Simulation summary

PBEsol predicts that the band of the O-H stretch of OH bonded to Hf (the 2nd highest in wavenumber of 3 such; one mode per cell) at the reacting site before the step Hf-O-H* + SiMe3(NMe2) → Hf-O-SiMe3* + HNMe2 (earlier: HfCl4 binds at O-H and loses Cl as HCl, then H2O replaces the grafted group's Cl with OH, releasing HCl (three times)) on α-cristobalite SiO2(101) surface with 4.9 single silanol groups per nm² (1.6 nm² cell) has a mean length of the bonds involved in the stretch of 0.969 Å.